Simulation summary

BaAg₂SnS₄ in I222, #23 was studied in HSE, where its total magnetic moment per atom equals 0.00 Bohr magnetons per atom.

Ca₂IrSi in P2₁/m, #11 was studied in r²SCAN, where its total magnetic moment per atom equals 0.00 Bohr magnetons per atom.

NiAu₈Sc₇S₁₆ in C2/m, #12 was studied in r2SCANh, where its total magnetic moment per atom equals 0.03 Bohr magnetons per atom.

Within r²SCAN, Cd3ZnS4 in Pmn21 is found to have a total magnetic moment per atom of 0.00 Bohr magnetons per atom.